First-principles data

## A15 IrV₃ (Pm-3n), neutral vanadium-on-Ir antisite, 32-site supercell, μ_V at the V-rich limit
DFT (LDA) results
remark: doubtful: it includes the strain energy of another functional's geometry
defect formation enthalpy ΔHf: -0.24 eV

## rhombohedral CN₃NbTi₃ (R3m)
DFT-PBEsol results
remark: doubtful: it includes the strain energy of another functional's geometry
heat of formation: -1.58 eV per atom

## Cu2SeS3 (Pm)
DFT-PBE results
heat of formation: -0.09 eV per atom

## rhombohedral AsClMg₂ (R3m), (11-20) surface, slab thickness = 8.7 Å
DFT-HSE06 results
EA: 4.10 eV

## tetragonal MoO₄Ta (P-42₁m)
DFT-PBE results
V/N: 11.5 Å^3/atom

## MoSe₄Ta, sheet
DFT-PBE results
electron work function: 5.41 eV

## hexagonal MoN (molybdenum mononitride) (P6₃/mmc), neutral N monovacancy (V_N), periodic cell with 32 atoms
DFT (LDA) results
DOS within ~0.4 eV of EF: 0.431 states/eV per atom

## beta-NaFeO2-type magnesium silicon nitride, (100) surface, slab thickness = 5.3 Å
PBEsol+D3 results
EA: 2.25 eV

## rhombohedral CGeSi₂ (R3m)
DFT-r2SCAN results
total DOS at the Fermi energy: 0.196 states/eV per atom
Fermi velocity averaged over the Fermi surface: 7.281 10⁵ m/s

## Y2ScInN4 (R-3m), Ca substituting for Sc, 1 in 4
DFT-PBE results
remark: doubtful: it includes the strain energy of another functional's geometry
ΔE_sub: 2.80 eV

## monoclinic AgAs₂AuO₆ (C2/c)
DFT-PBE results
remark: doubtful: the cell and its end members may not have kept one structure
energy of mixing ΔE_mix (reference states: AgAsO₃ and AuAsO₃, both in space group C2/c): -7.698 meV/atom

## orthorhombic CrFeRh₂ (Pmmm)
DFT (LDA) results
remark: doubtful: it includes the strain energy of another functional's geometry
heat of formation: -0.04 eV per atom

## tetragonal ordered Hf₀.₇₅Ti₀.₂₅O₂ (I-42m)
DFT-r2SCAN results
remark: doubtful: it includes the strain energy of another functional's geometry
energy of mixing ΔE_mix (reference states: HfO₂ and TiO₂, both in space group P42/nmc): -30.03 meV/atom

## orthorhombic As₂In₃Sb (Cmc2₁)
DFT-PBEsol results
G_VRH: 23.16 GPa
Hill-averaged Young's modulus: 60.31 GPa
maximum zone-centre phonon frequency ω_max of the modelled cell: 214.4 cm⁻¹
Poisson's ratio (Voigt–Reuss–Hill average): 0.302
empirically predicted hardness HV: 3.498 GPa
longitudinal sound velocity vl (polycrystalline): 3.802 km s⁻¹

## delta-hafnium nitride, (001) surface, slab thickness = 9.1 Å
revPBE results
DOS within ~0.2 eV of EF: 0.387 states/eV per atom

## Na2TaNbO6 (Fm-3m)
MACE-MPA-0 (machine-learned potential) results
compression modulus: 183 GPa

## rhombohedral Al₂O₃ (alumina) (R3m)
DFT-PBEsol results
computed direct gap Eg,dir: 4.069 eV
observed: Al2O3 (α (corundum), R-3c): band gap = 9.0 eV (approximate value)

## monoclinic Ni₅Pd₂ (C2/m)
PET-OMat-S (machine-learned potential) results
softest optical mode frequency at q = 0 (negative if unstable): 102.2 cm⁻¹

## stannite copper cadmium germanium selenide, Co at the Cu position (Co_Cu), 1 out of 8
DFT-PBEsol results
remark: doubtful: the k-mesh, or the interpolation on it, may be too coarse
net spin magnetisation per cell: 2.073 μ_B

## orthorhombic NiPdSi₂ (Pmn2₁), (100) surface, slab thickness = 5.1 Å
DFT (LDA) results
DOS within ~0.2 eV of EF: 0.374 states/eV per atom

## orthorhombic Al₂AsGa₄P₅ (Pmm2), neutral P monovacancy (V_P) (site 1 of 5), 48 atoms per supercell, pure elements as reference
MACE-MPA-0+D3(BJ) (machine-learned potential) results
defect formation enthalpy ΔHf: 2.71 eV

## rhombohedral Au₂In₃Sn (R3m), Bi at the Sn position (Bi_Sn), 1 out of 4
DFT-PBEsol results
DOS within ~0.4 eV of EF: 0.355 states/eV per atom

## Si2Se3S (Cm)
PET-OMAD-S+D3(BJ) (machine-learned potential) results
V/N: 24.2 Å^3/atom

## ZrLi (P4/nmm), (100) surface, 7.5 Å film
DFT-PBE results
DOS within ~0.2 eV of EF: 0.938 states/eV per atom

## TiMoC (I-4m2), (100) surface, 6.4 Å film
DFT-PBE results
specific surface energy: 2.11 J m⁻²

## trigonal BiSbTe₂ (P3m1), neutral Te-on-Bi antisite (Te_Bi) (site 1 of 3), 36 atoms per supercell, pure elements as reference
PET-OMat-S+D3(BJ) (machine-learned potential) results
defect formation enthalpy ΔHf: 0.93 eV

## rock salt yttrium bismuthide (Fm-3m), neutral Bi monovacancy (V_Bi), periodic cell with 32 atoms
DFT-PBE results
DOS within ~0.4 eV of EF: 0.273 states/eV per atom

## rock salt lead sulfide, (110) surface, slab thickness = 18.8 Å
DFT-PBEsol results
electron work function: 4.19 eV
observed: PbS (Fm-3m): work function = 4.8 eV

## rhombohedral CCa₂O₆Si (R32)
DFT-r2SCAN results
unit-cell edge length a: 5.227 angstrom
lattice parameter c: 16.68 angstrom

## In3Al2GaN6 (C2/m)
DFT-PBEsol results
remark: doubtful: it includes the strain energy of another functional's geometry
heat of formation: -0.46 eV per atom

## tetragonal LaLiSb₂ (P4/nmm)
vdW-DF-cx results
remark: doubtful: it includes the strain energy of another functional's geometry
heat of formation: -0.91 eV per atom

## BiTeI (P3m1), sheet, 3 layers
PBEsol+D3(BJ) results
harmonic average of the effective mass of holes over crystal directions: 0.890 m0